According to r2SCAN+rVV10, one N2 molecule in HfAl<sub>2</sub>O<sub>5</sub> in non-crystalline form (at one cell's bottleneck, in a ring of 4 Al, 1 Hf and 5 O atoms, centred 1.92 Å from the nearest atom of the undisturbed glass, closest contact N to Hf 2.29 Å, at the transition state) (remark: a learned potential made the glass; for the intact gas, which may also react with the glass) has a harmonic vibrational frequency of the guest's highest mode with the glass atoms frozen of 2300 cm^-1, a harmonic wavenumber ν̃ of the 2nd highest guest mode in a rigid glass matrix of 460 cm^-1, a harmonic vibrational frequency of the guest's 3rd highest mode with the glass atoms frozen of 450 cm^-1, a 4th highest guest harmonic frequency in the frozen-host approximation of 350 cm^-1 and a 5th highest guest harmonic frequency in the frozen-host approximation of 210 cm^-1.
According to G0W0@ωB97X-D3(BJ)//ωB97X-D3(BJ), gaseous Me2SO (name: dimethyl sulfoxide) has a binding energy of occupied level 1, counted from the highest, with levels of like energy grouped of 9.2 eV, a binding energy of occupied level 2, counted from the highest, with levels of like energy grouped of 10.4 eV, a binding energy of occupied level 3, counted from the highest, with levels of like energy grouped of 12.9 eV, a binding energy of occupied level 4, counted from the highest, with levels of like energy grouped of 13.9 eV, a binding energy of occupied level 5, counted from the highest, with levels of like energy grouped of 14.1 eV and a binding energy of occupied level 6, counted from the highest, with levels of like energy grouped of 15.0 eV.
At the rev-vdW-DF2 level, the reaction Ta(HN(CH3)2)(N(CH3)2)4(NH)* → Ta(N(CH3)2)4(NH)* + HN(CH3)2* on N-terminated ε-TaN(10-11) (remark: this method missed its lab check) shows an activation energy from the adsorbed reactant of 0.17 eV.
According to ωB97M-V/SMD//B3LYP-D4, the aqueous cleavage of the Si-H bond of SiH2(NH2)-H (a cluster model of hydrogen-rich nitride or polysilazane) by HF (3 further explicit waters, etchant at 1 mol/L, a second alternative to the lowest path found, associative path) (remark: this method missed its lab check) has an overall free-energy barrier ΔG‡ (25 °C, largest climb from the reactants or any earlier minimum) of 117.0 kJ/mol.
According to HSE06 (partly with r2SCAN force constants) + T-matrix and Boltzmann transport, S<sub>O</sub> in Ga1 In1 O4 Zn1 (#160) (ordered model, O site with 1 Ga and 3 Zn nearest neighbors, neutral defect density 1e20 cm⁻³) (remark: the same calculation in r2SCAN missed its lab check; the real, disordered material conducts heat much less well) has a mean phonon scattering rate at 0.5 THz due solely to defect-induced IFC changes of 0.0038 ns⁻¹ and a mean phonon scattering rate at 1.5 THz due solely to defect-induced IFC changes of 0.69 ns⁻¹.
According to r2SCAN meta-GGA, (111) cleavage through a layer of interstitial H in Rh (#225) (15.99 H atoms/nm² (1 per primitive in-plane cell), charge-neutral supercell, cleaved between atomic layers 2.19 Å apart) has a traction at a rigid opening displacement of 0.25 Å of 22.3 GPa, a traction at a rigid opening displacement of 0.45 Å of 25.3 GPa, a traction at a rigid opening displacement of 0.65 Å of 23.0 GPa, a traction at a rigid opening displacement of 0.9 Å of 17.6 GPa, a traction at a rigid opening displacement of 1.4 Å of 8.55 GPa and a traction at a rigid opening displacement of 2.2 Å of 2.78 GPa.
According to TASK on r2SCAN geometries, cubic ZnS (F-43m) doped with I on 1.56% of the S sites (4.0×10²⁰ cm⁻³) (neutral dopants in a periodic supercell, undoped r2SCAN lattice parameters, without SOC) (remark: not checked against measurements) has a Fermi level position above the conduction band edge of the undoped host in the rigid-band approximation (RBA) at the same electron count of 0.638 eV and a rigid-band density of states at the Fermi level of the undoped host at the same electron concentration of 1.2e+21 per eV per cm³.
At the r2SCAN+rVV10 level, the etch reaction InF3(s) + 2 CF3COOH(g) → InF(CF3COO)2(g) + 2 HF(g) of bulk InF3 (R-3c) shows an overall reaction energy per removed atom of 2.68 eV.
According to r2SCAN+rVV10, a C atom (in CH3O; bonded to 3 H and O) of the adsorbed product of the step MeOH → OMe* + H* (MeOH dissociates at a bond to H) on bare InP(110) (coverage 0.68 per nm²) (remark: the product may have lower forms) has a bonded C–H distance of 1.10 Å, a bonded C–O distance of 1.41 Å and a vertical position with respect to the top non-H surface atom prior to adsorption of 2.4 Å.
At the LAK on r2SCAN geometries level, a Zn atom (bonded to 5 O; 2.62 Å from the defect) at interstitial H (charge +1; as a hydroxyl; nearest metals Ga at 2.4 Å, Zn at 2.6 Å, Zn at 2.7 Å, In at 2.7 Å and Ga at 3.0 Å) in a-InGaZnO (In:Ga:Zn = 2:1:3) (remark: such values missed their lab check; a learned potential made the glass; the sign means little, as η is near 1) shows a zinc-67 quadrupolar coupling C_Q of 22.3 MHz.
At the r2SCAN+rVV10//rev-vdW-DF2 level, the dissociation of adsorbed Al(C<sub>2</sub>H<sub>5</sub>)<sub>3</sub> into adsorbed Al(C<sub>2</sub>H<sub>5</sub>)<sub>2</sub> and C<sub>2</sub>H<sub>5</sub> on the Al/Ni-terminated NiAl(110) surface bearing 2.4 acetylacetonate (acac) per nm² (1.64 nm² cell, acac: acetylacetonate) (remark: the same calculation in rev-vdW-DF2 missed its lab check on clean surfaces' barriers; it binds differently on the clean surface; the clean surface's cell may differ in width) shows a TS energy shift, covered minus clean surface, gas-referenced of 1.23 eV.
According to r2SCAN meta-GGA, an isolated [10-10] nanowire with a diameter of 0.99 nm, made of Al3 Cu2 (#164) (38 atoms/cell, cell formula Al<sub>22</sub>Cu<sub>16</sub>) (remark: not checked against measurements; magnetic here, unlike the bulk, perhaps spuriously) has an energy per atom relative to the bulk crystal at 0 K (excess atoms referenced to Cu metal) of 0.548 eV atom⁻¹ and a surface energy per nominal area at 0 K (excess atoms referenced to Cu metal) of 1.51 J/m2.
At the r2SCAN+rVV10 level, Mg-doped wurtzite ZnS with Mg on 4.17% of cation sites (cell relaxed to zero stress, single Zn<sub>46</sub>Mg<sub>2</sub>S<sub>48</sub> SQS, lowest-energy polarization inversion path found with no imposed uniformity, 48 f.u.) (remark: not checked against measurements) shows a ΔE<sub>sw</sub> (switching barrier) of 84.1 meV per formula unit.
At the rev-vdW-DF2 level, W(CH<sub>2</sub>)(CH<sub>3</sub>)<sub>5</sub> adsorbed on the W(110) surface (remark: this method missed its lab check; some starts fell apart, so it may be short-lived) shows a formation energy referenced to solid W and gas-phase CH<sub>4</sub> and H<sub>2</sub> of 3.90 eV.
At the r2SCAN+rVV10 level, AlMe2(OiPr) adsorbed on fluorinated rutile SnO2(110), with 4.7 terminal F and 4.7 bridging F per nm² (coverage 0.78 per nm², intact) (remark: the gap nearly closes, so it's sensitive to the cell and method; at best metastable, as a reacted form is lower in r2SCAN+rVV10) shows a net charge of the adsorbed species by Bader partitioning of 0.49 e and an E<sub>vac</sub>(after adsorption) − E<sub>vac</sub>(before adsorption) of -1.35 eV.
According to HSE06 hybrid DFT, K_ad on free-standing monolayer PdSe<sub>2</sub> (pentagonal) (remark: such sites, shapes and spins missed their lab check) has a height of potassium above the surface atomic plane of the 2D layer (charge state 0) of 1.88 Å, a net atomic charge of K from Bader analysis, charge state 0 of 0.87 e, a net spin magnetic moment (q = -1) of 0.0 μB, a d<sub>min</sub>(K–Se) in charge state -1 of 3.09 Å, a height of potassium above the surface atomic plane of the 2D layer (charge state -1) of 1.63 Å and a net atomic charge of K from Bader analysis, charge state -1 of 0.84 e.
At the optB88-vdW on rev-vdW-DF2 geometries level, an ordered monolayer of the carboxylic acid C12H25NO2 (R-COOH → RCOO* + H*, R = 11-aminoundecyl, H* on a surface anion) on ZrO<sub>2</sub>(-111) (monoclinic, clean surface) (packing density 4.51 molecules/nm², 2 per supercell) (remark: not checked against measurements) shows a monolayer formation energy per molecule from the uncoated substrate and the vapor (negative values favorable) of -3.40 eV.
According to HISS, interstitial O near the interface of Al2O3 on cation-terminated In0.5Ga0.5As(001) (0.8 Å into the In0.5Ga0.5As from interface 2, the lower cation-terminated (001) face of In0.5Ga0.5As against Al2O3, bonded to 1 As + 1 In at charge 0, bonded to 1 Ga + 2 In at charge -2) (remark: one site in one model; one charge is only metastable; the same calculation in HSE06 missed its lab check) has an E<sub>t</sub> − E<sub>v</sub> (0/-1), In<sub>0.5</sub>Ga<sub>0.5</sub>As of 2.14 eV, an E<sub>t</sub> − E<sub>v</sub> (0/-2), In<sub>0.5</sub>Ga<sub>0.5</sub>As of 1.03 eV and an E<sub>t</sub> − E<sub>v</sub> (-1/-2), In<sub>0.5</sub>Ga<sub>0.5</sub>As of -0.08 eV.
At the r2SCAN molecular dynamics level, the recoil ejection of Mo from the surface of S/Mo(110) at a coverage of 4.8 atoms/nm² (0 K, 0.84 nm² cell, one trajectory: Mo kicked outward along the normal with 7.765 eV, 10 Mo-Mo and 1 Mo-S bonds to the surface, 1.83 Å below the topmost atom) shows an outward normal displacement of Mo at t = 14.6 fs of 0.56 Å, an outward normal displacement of Mo at t = 27.32 fs of 1.01 Å, an outward normal displacement of Mo at t = 44.01 fs of 1.54 Å, an outward normal displacement of Mo at t = 62.56 fs of 2.07 Å, an outward normal displacement of Mo at t = 80.07 fs of 2.51 Å and an outward normal displacement of Mo at t = 104.26 fs of 3.04 Å.
According to ωB97X-D3(BJ), gaseous W(CO)4(py)⁻ (doublet, anion of: tetracarbonyl(pyridine)tungsten) has a min. W-C distance (centre to ligand) of 1.954 Å, a maximum W–C distance (central atom to ligand) of 2.034 Å, a r(W-N) of 2.143 Å, a C-W-C bond angle (min.) of 85 degrees, a widest C–W–C angle of 168 degrees and a smallest C–W–N bond angle of 96 degrees.
At the ωB97M-V/SMD//B3LYP-D4 level, the cleavage of the Sc–O bond by aqueous HF<sub>2</sub>⁻ in the ScCl<sub>2</sub>(H<sub>2</sub>O)-OSc(OH)<sub>2</sub>(H<sub>2</sub>O) cluster model of Sc<sub>2</sub>O<sub>3</sub> (microsolvated by 3 extra waters, 1 mol/L etchant, metal binds the entering ligand first) (remark: this method missed its lab check; includes the metal's uptake of water; the metal may hold too few waters; forms with a further bridge, which can be much lower, were left out) shows a relative Gibbs energy of the pre-reactive complex (25 °C, separated reactants as zero) of -107.2 kJ/mol, a Gibbs energy of activation Δ‡G for TS1 measured from the isolated reactants (formation of the Sc-F bond, 25 °C) of -79.0 kJ/mol, a free energy of intermediate 1 (bond not yet cleaved, new ligand other than water bound to the metal) at 25 °C with respect to the separated reactants of -149.5 kJ/mol, a Gibbs free energy of TS2 (Sc–F bond formation) relative to the separated reactants at 25 °C of -112.8 kJ/mol, a relative free energy of the bond-intact second intermediate bearing a new non-aqua ligand on the metal (25 °C, sum of isolated reactants set to zero) of -174.1 kJ/mol and a relative free energy of TS3 (2 H transfers, 25 °C, isolated reactants = 0) of -129.7 kJ/mol.
According to HSE06 ΔSCF on r2SCAN+rVV10 geometries, a surface Zn atom (bonded to 4 O; 1.3 Å below the adsorbate-free surface's top heavy atom) beside intact adsorbed SiH4 on hydroxyl-covered wurtzite-type ZnO(0001) bearing 5.6 bridge-bonded OH groups per square nanometer (0.92 nm⁻² coverage) (remark: its lab check passed, but had no case like this; the slab has an unscreened polarization field; the slab's own field lowers the top's lines by roughly 0.2 eV against the substrate's; at best metastable, as a reacted form is lower; a bond of the surface opens) has a Zn 2p3/2 relative binding energy (substrate line set to zero) of 0.46 eV.
According to DFT (PBEsol), Al<sub>0.75</sub>Sc<sub>0.25</sub>N:Mg,Zr (2.08 and 2.08 cat%, respectively), layered hexagonal structure with the layers fixed flat (no applied stress, one SQS realization with cell contents Al<sub>34</sub>Sc<sub>12</sub>ZrMgN<sub>48</sub>) (remark: not checked against measurements) has a ΔE vs. wurtzite (B4) of 66.8 meV per formula unit.
At the binary-encounter-Bethe (BEB) theory on G0W0 levels//ωB97X-D3(BJ) level, gaseous Li(dmae) (name: (2-dimethylaminoethoxo)lithium) (remark: this method missed its lab check) shows a maximum of the total ionization cross section σ<sub>ion</sub>(E) for electron collisions of 18.3 Å².
According to harmonic transition-state theory on RPBE//rev-vdW-DF2, the reaction MoO2Cl2* → MoOCl2* + O* on Si-terminated tetragonal MoSi2(112) precovered with 7.3 H per nm² (1.24 nm² cell) (remark: the surface itself rearranges; the layer rearranges into a higher form than its reference, and a lower one may exist; may be too fast, as any rise to the separated fragments isn't counted) has a base-10 logarithm of the reaction probability per incident gas molecule at 300 °C, if not blocked by the layer of -3.3.
At the r2SCAN meta-GGA level, diffusion of interstitial In in N1 W1 (#221) shows a Q<sub>Bader</sub>(In), lowest-energy state of 1.31 e, a μ(In) in the lowest-energy state of 0 μB, a ΔV<sub>rel</sub> (ground state) of 13.0 Å³ and a d<sub>min</sub>(In-N) in the lowest-energy configuration of 2.13 Å.
According to r2SCAN-D4//ωB97X-D3(BJ), the protonolysis reaction RuClF(CO)3(g) + HF(g) → RuF2(CO)3(g) + HCl(g) (remark: the same calculation in ωB97M-V missed its lab check on transition metals' reaction enthalpies) has a heat of reaction ΔH at 298 K of 42.7 kJ/mol.
According to r2SCAN molecular dynamics, a primary knock-on phosphorus atom in Ga1 P1 (#216) (144-atom simulation box at 0 K, individual trajectory at recoil energy 20.6 eV, 4 bonded Ga neighbours, impulse along [-0.08 -1 -0.75] at 33° to the direction towards one of them, P atom 3.8 Å forward along the recoil axis and 0.6 Å off it) has a number of surviving Ga vacancies of 0.00, a number of surviving P vacancies of 1, a final N<sub>int</sub> + N<sub>off</sub>-site + N<sub>antisite</sub> of 2, a N<sub>repl</sub> (same-species replacements) of 0.00 and a final PKA displacement of 5.5 Å.
At the r2SCAN meta-GGA level, an O atom (bonded to 4 Zn; 3.40 Å from the defect) at an O vacancy holding one H (charge +1; as H on metal; the missing O was bonded to 2 In and 2 Zn; nearest metals Zn at 1.9 Å, In at 2.1 Å, In at 2.2 Å, Zn at 2.7 Å and Zn at 3.4 Å) in non-crystalline In-Zn oxide of metal composition In:Zn = 1:2 (remark: such values missed their lab check; a learned potential made the glass; includes a lasting rearrangement of the glass) shows a NQCC C_Q for ¹⁷O of -3.34 MHz and a η (EFG) of 0.80.
According to HSE06 hybrid DFT, near-interface H interstitial in HfSiO<sub>4</sub>/Si(001) (0.6 Å into the Si from interface 1, the upper (001) face of Si against HfSiO4, bonded to 1 O at charge +1, bonded to 2 Hf at charge -1) (remark: one site in one model; a metastable level; its depth differs with its charge; this method missed its lab check; includes rebonding) has an optical (vertical) transition level ε<sub>opt</sub>(0→-1) above the valence band edge of Si of 1.02 eV, a lattice relaxation energy following the vertical 0 → -1 transition of 0.67 eV and a total mass-weighted displacement, 0/-1 of 12.4 amu^½ Å.
According to ωB97X-D3(BJ), the homogeneous gas-phase protolytic reaction between HfF<sub>4</sub> and H<sub>2</sub>O<sub>2</sub> producing Hf(OOH)F<sub>3</sub> and HF has a Δ<sub>r</sub>S(298 K, 1 bar) of -3.5 J/(mol K) and a ΔZPVE from reactants to products of -5.2 kJ/mol.
According to r2SCAN ΔSCF, F<sub>O</sub>-P<sub>Si</sub> in zircon-type ZrSiO<sub>4</sub> (charge 0, atom: O with 1 P at 1.57 Å and 2 Zr at 2.24 to 2.27 Å, 1.6 Å from the defect) (remark: such values missed their lab check) has a binding-energy shift of the O 1s photoemission peak from its position in the defect-free material of 0.60 eV, an O 1s initial-state CLS vs. defect-free bulk of 0.72 eV and a ΔE<sub>B</sub>(O 1s) due to final-state effects (vs. the pristine host) of -0.12 eV.